First-principles data

We ran r2SCAN on the (100) surface of Sr5N3 in C2/m (remark: on (100), C next to Sr, H to N and Sr) and found that its Ea(CH4(g) dissociative adsorption, r2SCAN) is 0.37 eV and its transition-state (TS) energy for CH4 splitting at the r2SCAN level is 0.37 eV.
We ran r2SCAN on As4Rh6Sr in P-6m2 and found that its enthalpy of formation is -0.68 eV atom⁻¹.
When ordered Ga1.75Al0.25O3 in P-1 is calculated with r2SCAN, the mean atomic volume is 10.3 Å^3/atom.
When O6RuSr4 in R-3c is calculated with r2SCANh, the magnetic moment is 0.00 μB/atom.
When Zn8Ge6IrNbO24 in P-1 is calculated with r2SCANh, the enthalpy of formation is -1.70 eV atom⁻¹.
When Al8Ga8GeSb8Si3Te4 in P222 is calculated with r2SCAN+rVV10, the enthalpy of formation is -0.20 eV atom⁻¹.
When the (10-14) surface of KPrSe2 in R-3m is calculated with r2SCAN+rVV10 (remark: 4f levels left out), the valence band maximum below the vacuum level is 4.91 eV.
When LiNaO4W in P4122 is calculated with r2SCAN, the compression modulus is 62 GPa.